Simulation summary

DFT (r2SCAN) predicts that Cu2Pd8Sc [C2/m, no. 12] has a CIELAB lightness L* of 83, a CIELAB a* of 0.00, a colour coordinate b* of 4 and a chroma (C*ab) of 4.
DFT (r2SCAN) predicts that Ga2Zn6Ag [Immm, no. 71] has a CIELAB lightness L* of 88, a CIELAB a* of -2, a colour coordinate b* of -1 and a chroma (C*ab) of 2.
DFT (r2SCAN) gives BaLaNi2P2 [P-3m1] a CIELAB lightness L* of 66, a CIELAB a* of 2, a colour coordinate b* of 6 and a chroma (C*ab) of 6.
DFT (r2SCAN) predicts that Ga3La2Ge [P-6m2, no. 187] has a CIELAB lightness L* of 75, a CIELAB a* of 3, a colour coordinate b* of 1 and a chroma (C*ab) of 4.
DFT (r2SCAN) gives Ru4NbTi5 [P4/mmm, no. 123] a CIELAB lightness L* of 81, a CIELAB a* of 0.00, a colour coordinate b* of 0.00 and a chroma (C*ab) of 0.00.
DFT (r2SCAN) predicts that Ga2RhNiLa [P4/nmm, no. 129] has a CIELAB lightness L* of 81, a CIELAB a* of 0.00, a colour coordinate b* of 3 and a chroma (C*ab) of 3.
DFT (r2SCAN) predicts that Al3Pt2Hf [Pmc21, no. 26] has a CIELAB lightness L* of 81, a CIELAB a* of -1, a colour coordinate b* of 2 and a chroma (C*ab) of 2.
r2SCAN+rVV10 predicts that Bi2HfBa [R-3m, no. 166] has a CIELAB lightness L* of 68, a CIELAB a* of 4, a colour coordinate b* of -3 and a chroma (C*ab) of 5.
DFT (r2SCAN) gives Ga4ZnLa5 [P4/mmm, no. 123] a CIELAB lightness L* of 83, a CIELAB a* of -4, a colour coordinate b* of 0.00 and a chroma (C*ab) of 4.
DFT (r2SCAN) predicts that Ni4HfCaSi4 [P4/mmm, no. 123] has a CIELAB lightness L* of 72, a CIELAB a* of 3, a colour coordinate b* of 4 and a chroma (C*ab) of 5.
DFT (r2SCAN) predicts that AuRuY2 [P4/mmm, no. 123] has a CIELAB lightness L* of 78, a CIELAB a* of -3, a colour coordinate b* of 8 and a chroma (C*ab) of 9.
DFT (r2SCAN) gives TiPt12Ga3 [P4/mmm] a CIELAB lightness L* of 83, a CIELAB a* of -2, a colour coordinate b* of 0.00 and a chroma (C*ab) of 2.